{"formula": "AlGaSe3", "sg": "R32", "xc": "PBEsol", "compression modulus [GPa]": 76}
{"formula": "MgS2", "sg": "R-3m", "case": "strained +1.5% in shear between [0001] and [1-100]", "xc": "PBEsol", "lowest q = 0 optical phonon frequency ν_opt (minus sign if imaginary) [cm⁻¹]": 158.8}
{"formula": "half-Heusler LaPtBi", "sg": "F-43m", "xc": "PET-OMat-S (machine-learned potential)", "polycrystalline P-wave velocity [km s⁻¹]": 3.414, "S-wave velocity of the polycrystalline material [km s⁻¹]": 1.803, "elastic Debye temperature θD [K]": 197.1}
{"formula": "MgAgSb", "sg": "F-43m", "xc": "r2SCAN", "density of electronic states g(E) within roughly 0.2 eV on either side of the Fermi level [states/eV per atom]": 0.124}